DFT results

Task: estimate the transition-state theory on rev-vdW-DF2//r2SCAN+rVV10 result for the reaction N-H* + MoO2Cl2 → N-MoO2Cl* + HCl at a full inhibitor layer of 1,2,4-triazole (bound by triazole + NH2* → C2H2N3* + NH3; 3.4 per nm²), less one molecule per cell, on amorphous Si3N4 with 4.3 NH2 and 4.3 NH per nm² (1.16 nm² cell, gas at 10 Pa) (remark: not checked against measurements; its edge-sharing tetrahedra may be unusually reactive; one patch of a glass that a learned potential made; the slab has a lower form; with estimated vibrations).
Answer: log10 of the net rate per site in s⁻¹, ignoring competing reactions (250 °C) -4.5, log10 of the net rate per site in s⁻¹, ignoring competing reactions (400 °C) -3.7 and log10 of the net rate per site in s⁻¹, ignoring competing reactions (550 °C) -3.2

Q: What does transition-state theory on r2SCAN+rVV10 give for the reaction Hf(MeCp)2Me2 → Hf(MeCp)2Me* + Me* (opening one of the surface's Si-Si bonds; Hf(MeCp)2Me2 = dimethylbis(methylcyclopentadienyl)hafnium) on silicon (100) surface, 2×1 dimer reconstruction, with one hydrogen atom on each dimer atom (1.18 nm² cell, gas at 10 Pa) (remark: this method missed its lab check on sticking probabilities; a lower path may exist; a structure isn't fully relaxed; crowded by its periodic images; the product can fall back, so it assumes a further step that takes 1 s; with estimated vibrations)?
A: The log10 of the net rate per site in s⁻¹, ignoring competing reactions (150 °C) is -17.8, the log10 of the net rate per site in s⁻¹, ignoring competing reactions (250 °C) is -14.8, the log10 of the net rate per site in s⁻¹, ignoring competing reactions (350 °C) is -13.3 and the log10 of the net rate per site in s⁻¹, ignoring competing reactions (450 °C) is -13.4.

Q: What does transition-state theory on rev-vdW-DF2//r2SCAN+rVV10 give for the reaction C7H5O* + H2 → benzaldehyde + H* at a full inhibitor layer of benzaldehyde (bound by benzaldehyde → C7H5O* + ½ H2; 2.0 per nm²) on bare W(110) (1.48 nm² cell, gas at 10 Pa) (remark: r2SCAN+rVV10 missed its lab check on layers' densities and losses; a lower path may exist; the loss may only thin the layer; with estimated vibrations)?
A: The log10 of the net rate per site in s⁻¹, ignoring competing reactions (150 °C) is -37.2, the log10 of the net rate per site in s⁻¹, ignoring competing reactions (250 °C) is -26.2, the log10 of the net rate per site in s⁻¹, ignoring competing reactions (350 °C) is -19.3 and the log10 of the net rate per site in s⁻¹, ignoring competing reactions (450 °C) is -15.3.

Task: estimate the transition-state theory on optB88-vdW//r2SCAN+rVV10 result for the reaction Hf(NMe2)4 → C8H23HfN4* + H* (by C-H scission; Hf(NMe2)4 = tetrakis(dimethylamido)hafnium) at a full inhibitor layer of aniline (bound by aniline → C6H6N* + ½ H2; 2.0 per nm²), less one molecule per cell, on bare (0001) face of cobalt (1.47 nm² cell, gas at 10 Pa) (remark: not checked against measurements; assumes that the H is carried off; no path to this product was searched; with estimated vibrations).
Answer: log10 of the net rate per site in s⁻¹, ignoring competing reactions (150 °C) 1.7, log10 of the net rate per site in s⁻¹, ignoring competing reactions (250 °C) 0.4 and log10 of the net rate per site in s⁻¹, ignoring competing reactions (350 °C) -0.5

Task: estimate the transition-state theory on optB88-vdW//r2SCAN+rVV10 result for the reaction [C5H14NSi]* + Hf(NMe2)4 → NMe2* + [C5H14NSi]Hf(NMe2)3* (Hf(NMe2)4 = tetrakis(dimethylamido)hafnium) at a full inhibitor layer of (dimethylamino)trimethylsilane (bound by SiMe3(NMe2) → SiC5H14N* + ½ H2; 1.9 per nm²) on bare (0001) face of ruthenium (1.57 nm² cell, gas at 10 Pa) (remark: not checked against measurements; from a constrained structure, not a true saddle; the product can fall back, so it assumes a further step that takes 1 s; with estimated vibrations).
Answer: log10 of the net rate per site in s⁻¹, ignoring competing reactions (150 °C) -20.8, log10 of the net rate per site in s⁻¹, ignoring competing reactions (250 °C) -20.1 and log10 of the net rate per site in s⁻¹, ignoring competing reactions (350 °C) -20.0

Task: estimate the transition-state theory on optB88-vdW//r2SCAN+rVV10 result for the reaction MoCl5 → MoCl4* + Cl* at a full inhibitor layer of butylphosphonic acid (bound by BuPO3H2 → PC4H10O3* + ½ H2; 5.4 per nm²) on bare (111) face of copper (1.48 nm² cell, gas at 10 Pa) (remark: not checked against measurements; a higher saddle may lie on the way; a lower path may exist; from a constrained structure, not a true saddle; the adsorbed precursor is ionized, so this holds only at about one per cell; the inhibitors move aside, over an unknown barrier; the product can fall back, so it assumes a further step that takes 1 s; the top may be a constrained point on the way into the layer; with estimated vibrations).
Answer: log10 of the net rate per site in s⁻¹, ignoring competing reactions (250 °C) -27.6, log10 of the net rate per site in s⁻¹, ignoring competing reactions (400 °C) -24.5 and log10 of the net rate per site in s⁻¹, ignoring competing reactions (550 °C) -22.4

Q: What does transition-state theory on r2SCAN+rVV10 give for the reaction [C5H7O2]* + Hf(NMe2)4 → NMe2* + [C5H7O2]Hf(NMe2)3* (Hf(NMe2)4 = tetrakis(dimethylamido)hafnium) at a full inhibitor layer of acetylacetone (enol) (bound by Hacac + OH* → C5H7O2* + H2O; 3.3 per nm²), less one molecule per cell, on amorphous HfO$_2$ film surface with an areal OH density of 6.7/nm² (1.19 nm² cell, gas at 10 Pa) (remark: not checked against measurements; from a constrained structure, not a true saddle; one patch of a glass that a learned potential made; other bonds change too; the constraint may raise the top; the product can fall back, so it assumes a further step that takes 1 s; with estimated vibrations)?
A: The log10 of the net rate per site in s⁻¹, ignoring competing reactions (150 °C) is -21.2, the log10 of the net rate per site in s⁻¹, ignoring competing reactions (250 °C) is -21.1 and the log10 of the net rate per site in s⁻¹, ignoring competing reactions (350 °C) is -21.0.

Q: What does transition-state theory on optB88-vdW//r2SCAN+rVV10 give for the reaction O-H* + butanal → O-(butanal·H)* on amorphous Al$_2$O$_3$ film surface with an areal OH density of 7.2/nm² (1.11 nm² cell, gas at 10 Pa) (remark: r2SCAN+rVV10 missed its lab check on sticking probabilities; includes a surface proton's move; one patch of a glass that a learned potential made; other bonds change too; the product can fall back, so it assumes a further step that takes 1 s; the slab has a lower form; with estimated vibrations)?
A: The log10 of the net rate per site in s⁻¹, ignoring competing reactions (150 °C) is -13.3, the log10 of the net rate per site in s⁻¹, ignoring competing reactions (250 °C) is -13.6, the log10 of the net rate per site in s⁻¹, ignoring competing reactions (350 °C) is -13.8 and the log10 of the net rate per site in s⁻¹, ignoring competing reactions (450 °C) is -13.9.

Q: What does transition-state theory on r2SCAN+rVV10 give for the reaction Hf(NEtMe)4 → C12H31HfN4* + H* (by C-H scission, with the H going to the surface's N; Hf(NEtMe)4 = tetrakis(ethylmethylamido)hafnium) on clean TiN(100) surface (1.16 nm² cell, gas at 10 Pa) (remark: this method missed its lab check on sticking probabilities; crowded by its periodic images; the product can fall back, so it assumes a further step that takes 1 s; with estimated vibrations)?
A: The log10 of the net rate per site in s⁻¹, ignoring competing reactions (150 °C) is -12.7, the log10 of the net rate per site in s⁻¹, ignoring competing reactions (250 °C) is -10.5, the log10 of the net rate per site in s⁻¹, ignoring competing reactions (350 °C) is -8.9 and the log10 of the net rate per site in s⁻¹, ignoring competing reactions (450 °C) is -9.1.

Q: What does transition-state theory on r2SCAN+rVV10 give for the reaction O-H* + Hf(MeCp)2Me(OMe) → O-Hf(MeCp)2Me* + MeOH (Hf(MeCp)2Me(OMe) = methoxo(methyl)bis(methylcyclopentadienyl)hafnium) on hydroxylated monoclinic ZrO2(-111), with 4.5 bridging OH per nm² (1.33 nm² cell, gas at 10 Pa) (remark: this method missed its lab check on sticking probabilities; a lower path may exist; includes a rearrangement of the surface)?
A: The log10 of the net rate per site in s⁻¹, ignoring competing reactions (150 °C) is 4.1, the log10 of the net rate per site in s⁻¹, ignoring competing reactions (250 °C) is 4.1, the log10 of the net rate per site in s⁻¹, ignoring competing reactions (350 °C) is 3.6 and the log10 of the net rate per site in s⁻¹, ignoring competing reactions (450 °C) is 2.8.

Task: estimate the transition-state theory on rev-vdW-DF2//r2SCAN+rVV10 result for the reaction O-H* + Ru(dmbd)(CO)3 → O-Ru(CO)3(dmbd·H)* (Ru(dmbd)(CO)3 = tricarbonyl(2,3-dimethylbutadiene)ruthenium) at a full inhibitor layer of bis(dimethylamino)dimethylsilane (bound by SiMe2(NMe2)2 + H* → SiC4H12N* + C2H7N; 0.7 per nm²) on methylated amorphous SiO$_2$ with 2.8 Si-CH$_3$/nm² and 1.4 OH/nm² (model of SiOCH) (1.45 nm² cell, gas at 10 Pa) (remark: not checked against measurements; one patch of a glass that a learned potential made; the product can fall back, so it assumes a further step that takes 1 s; the slab may have a lower form; with estimated vibrations).
Answer: log10 of the net rate per site in s⁻¹, ignoring competing reactions (150 °C) -40.0, log10 of the net rate per site in s⁻¹, ignoring competing reactions (250 °C) -35.2 and log10 of the net rate per site in s⁻¹, ignoring competing reactions (350 °C) -32.0

Q: What does transition-state theory on r2SCAN+rVV10 give for the reaction [C2H3O2]* + Ru(EtCp)2 → EtCp* + [C2H3O2]Ru(EtCp) (Ru(EtCp)2 = bis(ethylcyclopentadienyl)ruthenium) at a full inhibitor layer of acetic acid (bound by AcOH + OH* → C2H3O2* + H2O; 3.4 per nm²) on amorphous WO3 with 4.1 OH per nm² (a model of tungsten's native oxide) (1.46 nm² cell, gas at 10 Pa) (remark: not checked against measurements; from a constrained structure, not a true saddle; one patch of a glass that a learned potential made; with estimated vibrations)?
A: The log10 of the net rate per site in s⁻¹, ignoring competing reactions (150 °C) is -34.7, the log10 of the net rate per site in s⁻¹, ignoring competing reactions (250 °C) is -27.4 and the log10 of the net rate per site in s⁻¹, ignoring competing reactions (350 °C) is -22.5.

Q: What does transition-state theory on rev-vdW-DF2//r2SCAN+rVV10 give for the reaction MoO2Cl2 → MoOCl2* + O* at a full inhibitor layer of butanal (bound by butanal → C4H7O* + H*; 3.8 per nm²) on clean C54-TiSi$_2$(001) surface (1.57 nm² cell, gas at 10 Pa) (remark: not checked against measurements; other bonds change too; the inhibitors move aside, over an unknown barrier; the product can fall back, so it assumes a further step that takes 1 s; the slab has a lower form; with estimated vibrations)?
A: The log10 of the net rate per site in s⁻¹, ignoring competing reactions (250 °C) is 4.2, the log10 of the net rate per site in s⁻¹, ignoring competing reactions (400 °C) is 1.4 and the log10 of the net rate per site in s⁻¹, ignoring competing reactions (550 °C) is -1.4.

Q: What does transition-state theory on rev-vdW-DF2//r2SCAN+rVV10 give for the reaction O-H* + Ru(tmm)(CO)3 → O-Ru(CO)3(tmm·H)* (Ru(tmm)(CO)3 = tricarbonyl(trimethylenemethane)ruthenium) at a full inhibitor layer of butylphosphonic acid (bound by BuPO3H2 + OH* → PC4H10O3* + H2O; 3.4 per nm²) on amorphous TiO$_2$ film surface with an areal OH density of 4.1/nm² (1.46 nm² cell, gas at 10 Pa) (remark: not checked against measurements; from a constrained structure, not a true saddle; one patch of a glass that a learned potential made; the final products' energy is unknown; with estimated vibrations)?
A: The log10 of the net rate per site in s⁻¹, ignoring competing reactions (150 °C) is -65.4, the log10 of the net rate per site in s⁻¹, ignoring competing reactions (250 °C) is -53.0 and the log10 of the net rate per site in s⁻¹, ignoring competing reactions (350 °C) is -44.7.

Q: What does transition-state theory on rev-vdW-DF2//r2SCAN+rVV10 give for the reaction [C4H9O3P]H* + Hf(NMe2)4 → [C4H9O3P]Hf(NMe2)3* + HNMe2 (Hf(NMe2)4 = tetrakis(dimethylamido)hafnium) at a full inhibitor layer of butylphosphonic acid (bound by BuPO3H2 + OH* → PC4H10O3* + H2O; 5.6 per nm²) on Cu$_2$O(100) model of the Cu native oxide, with 5.6 bridging OH sites per nm² (1.43 nm² cell, gas at 10 Pa) (remark: not checked against measurements; from a constrained structure, not a true saddle; the final products' energy is unknown; with estimated vibrations)?
A: The log10 of the net rate per site in s⁻¹, ignoring competing reactions (150 °C) is -68.3, the log10 of the net rate per site in s⁻¹, ignoring competing reactions (250 °C) is -56.3 and the log10 of the net rate per site in s⁻¹, ignoring competing reactions (350 °C) is -48.1.

Q: What does transition-state theory on ωB97M-V//r2SCAN+rVV10 give for the reaction O-[C3H9Si]* + HfCl4 → O-HfCl3* + [C3H9Si]Cl at a full inhibitor layer of (dimethylamino)trimethylsilane (bound by SiMe3(NMe2) + H* → SiC3H9* + C2H7N; 2.7 per nm²) on amorphous MoO$_3$, OH coverage 4.1 nm⁻² (native MoOx model) (1.46 nm² cell, gas at 10 Pa) (remark: not checked against measurements; an unconfirmed saddle; one patch of a glass that a learned potential made; with estimated vibrations)?
A: The log10 of the net rate per site in s⁻¹, ignoring competing reactions (150 °C) is -7.0, the log10 of the net rate per site in s⁻¹, ignoring competing reactions (250 °C) is -5.7 and the log10 of the net rate per site in s⁻¹, ignoring competing reactions (350 °C) is -4.9.